DFT results

[HSE06-D3(BJ)//r²SCAN+rVV10] Si0.5Ge0.5(100)-(2×1), with one F on each dimer atom, etch step (*Ge)(*Si)(*SiF)GeF + F(g) → (*Ge)(*Si)GeF2 + *SiF• (F• breaking the Ge-Si dimer bond, from the Ge side), at a site where one Ge atom starts bonded to F at 1.74, Si at 2.40, Si at 2.47, Ge at 2.44 Å, 1.22 nm² cell (remark: this method missed its lab check on barriers; a barrierless path may exist; a lower path may exist; any barrier to the etchant's arrival is left out; its electronic state is in doubt; one random arrangement of the alloy; semilocal DFT tends to lower or remove radicals' barriers; the saddle covers only a later part of the step): activation barrier relative to the initial state = 0.13 eV, ETS relative to the separated reactants = -2.45 eV
[DFT-PBEsol] Bi lattice diffusion in face-centred cubic Ir (remark: the same calculation in r2SCAN missed its lab check): E(substitutional Bi) − E(most stable Bi state there) = 0.00 eV, substitutional bismuth–iridium vacancy pair energy relative to the most stable bismuth state there = 0.99 eV
[r²SCAN molecular dynamics] initially clean Cu(111) surface with O at a coverage of 1.5 × 10¹⁴ cm⁻², recoil ejection of O from the surface, O recoil perpendicular to and away from the surface, outermost site, 3 O–Cu surface bonds, cell area 0.66 nm², 0 K (remark: this method missed its lab check on differences between elements' cohesive energies; may be off, as the trajectory didn't conserve energy well; from the kinematics of one elastic head-on hit from behind, so not a sputtering threshold): min. He ion impact energy for threshold recoil = 7.64 eV, min. Ne ion impact energy for threshold recoil = 4.96 eV, min. Ar ion impact energy for threshold recoil = 5.99 eV, min. Kr ion impact energy for threshold recoil = 9.08 eV, min. Xe ion impact energy for threshold recoil = 12.6 eV, lowest primary electron energy able to impart the threshold recoil = 34.5 keV
[LDA on rescaled PBEsol geometries] W in Im-3m, [0-11] step (for a miscut toward (100)) on the (211) surface, not reconstructed, height of one monolayer (remark: the same calculation in r2SCAN+rVV10 missed its lab check; not converged with the slab's thickness or the k-mesh; depends on the convention for the terraces' area, here their perpendicular projection): edge energy per length divided by that of the step parallel to [-111] = 2.14
[harmonic transition-state theory on rev-vdW-DF2] elementary reaction AlH2(Cp)* → AlH2* + (Cp)* at the Al/Co-terminated (110) face of CoAl (remark: this method missed its lab check on barriers; an adsorbate's ring lies on the surface, and has nearly left its metal; the program warned about an electronic state): log10 k_fwd (s⁻¹) at 200 °C = 6.6, log10 k_fwd (s⁻¹) at 300 °C = 7.8, log10 k_fwd (s⁻¹) at 400 °C = 8.7
[PW6B95-D3(BJ)//ωB97X-D3(BJ)] encounter complex in the gas-phase protolytic reaction of Pt(CH3)F(CO)2 with HF yielding PtF2(CO)2 and CH4, singlet spin state (remark: not checked against measurements): enthalpy relative to the separated reactants at 298 K = -45.9 kJ/mol
[ωB97M-V//ωB97X-D3(BJ)] gas-phase ion-pair formation e⁻ + TiH(iPr)3 → Ti(iPr)3⁺ (rearranged) + H⁻ + e⁻ (remark: not checked against measurements): thermochemical threshold at 0 K = 7.33 eV
[PBEsol at r²SCAN's lattice] ZnSe, Li–Cl complex (LiZn–ClSe), charge 0, C3v symmetry, local vibrational mode: the 2nd highest of 2: harmonic mode frequency ω (64-site supercell, Brillouin zone sampled at one point) = 298 cm⁻¹
[transition-state theory on rev-vdW-DF2//r²SCAN+rVV10] fluorinated monoclinic ZrO2(-111), with 18.0 F per nm², ligand transfer F* + AlCl2(CH3) → Cl* + AlFCl(CH3), which hands Cl to a top Zr atom (originally bonded to 5 F and 3 O), 1.33 nm² cell (remark: r2SCAN+rVV10 missed its lab check on barriers; a higher saddle may lie on the way; the barrier may be largely the molecule's release from another site; the products lie above the transition state; the starting site has a lower form; the surface is metastable, as it has a lower form): log10 of the pseudo-first-order rate constant in s⁻¹ per free site, from the gas at 1 Torr and 350 °C = 4.3, base-10 logarithm of the forward rate constant in s⁻¹ at 150 °C, with the adsorbed state as the initial state = 6.8, base-10 logarithm of the forward rate constant in s⁻¹ at 250 °C, with the adsorbed state as the initial state = 7.9, base-10 logarithm of the forward rate constant in s⁻¹ at 350 °C, with the adsorbed state as the initial state = 8.6
[rev-vdW-DF2 + harmonic transition-state theory] outward nitrogen transport at the WSi2(112) surface (tetragonal phase, Si termination), initial state: most stable site 2.15–4.3 Å deep, final state: most stable subsurface site down to 2.15 Å, moving atom: the most weakly adsorbed of 8 N per cell (9.7 nm⁻²), others remain adsorbed (remark: not checked against measurements; the layer reconstructs the surface, and other reconstructions may be lower): log₁₀[k(200 °C)/s⁻¹] = 4.6, log₁₀[k(300 °C)/s⁻¹] = 6.0, log₁₀[k(400 °C)/s⁻¹] = 7.1
[PW6B95-D3(BJ)//ωB97X-D3(BJ)] gas-phase reaction Pt(CH3)2(cod) + SiH2Cl2 → Pt(SiHCl2)(CH3)(cod) + CH4, cod: 1,5-cyclooctadiene (remark: not checked against measurements): ΔHTS (298 K, singlet, step 1 of 2, vs. separated reactants) = 46.6 kJ/mol
[ωB97M-V/SMD//B3LYP-D4] HF2⁻-mediated Ga–O bond cleavage in the Ga(OH)2(H2O)-OSi(OH)3 cluster model of gallium silicate in aqueous solution, 3 extra explicit H2O, [etchant] = 1 M, incoming ligand coordinates to the metal first (remark: this method missed its lab check; includes the metal's uptake of water; the metal may hold too few waters; forms with a further bridge, which can be much lower, were left out): complexation free energy at 25 °C (reactant complex minus separated reactants) = -19.8 kJ/mol, free energy of the H-transfer transition state TS3 relative to the isolated reactants at 25 °C = -15.1 kJ/mol